Computed values

1. rhombohedral MnCaAsH (R$\bar{3}$m): r2SCAN (remark: or more) hole mass in the heaviest direction 50 mₑ
2. hexagonal LiRbO (P6$_{3}$/mmc): r2SCAN hole mass in the heaviest direction 7.69 mₑ, holes' distance to the next band at their edge 0.00 eV, electrons' least distance to the next band, among the states near their edge 1.39 eV, holes' least distance to the next band, among the states near their edge 0.00 eV
3. tetragonal AuMn$_{2}$NaP$_{2}$ (I4mm): r2SCAN+rVV10 hole mass in the heaviest direction 1.61 mₑ, holes' distance to the next band at their edge 0.22 eV, electrons' least distance to the next band, among the states near their edge 0.35 eV, holes' least distance to the next band, among the states near their edge 0.13 eV
4. orthorhombic BPS$_{4}$ (boron thiophosphate) (I222): r2SCAN+rVV10 hole mass in the heaviest direction 4.52 mₑ, holes' distance to the next band at their edge 1.13 eV, electrons' least distance to the next band, among the states near their edge 0.93 eV, holes' least distance to the next band, among the states near their edge 0.78 eV, limited density-of-states mass of the electrons 1.63 mₑ
5. hexagonal AlS (aluminum monosulfide) (P6$_{3}$/mmc): r2SCAN+rVV10 hole mass in the heaviest direction 5.11 mₑ, holes' distance to the next band at their edge 1.09 eV, electrons' least distance to the next band, among the states near their edge 0.24 eV, holes' least distance to the next band, among the states near their edge 0.67 eV
6. tetragonal BiMgK (P4/nmm): r2SCAN+rVV10 (remark: or more) hole mass in the heaviest direction 50 mₑ
7. orthorhombic ScSI (Pmmn): r2SCAN hole mass in the heaviest direction 1.22 mₑ, density-of-states mass of the holes 0.61 mₑ, holes' distance to the next band at their edge 0.37 eV, holes' least distance to the next band, among the states near their edge 0.30 eV
8. monoclinic Tl$_{2}$Ge$_{2}$Se$_{5}$ (C2/c): r2SCAN+rVV10 hole mass in the heaviest direction 1.98 mₑ, holes' distance to the next band at their edge 0.17 eV, electrons' least distance to the next band, among the states near their edge 0.05 eV, holes' least distance to the next band, among the states near their edge 0.02 eV, distance from the electrons' edge to the other spin's 0.00 eV, distance from the holes' edge to the other spin's 0.00 eV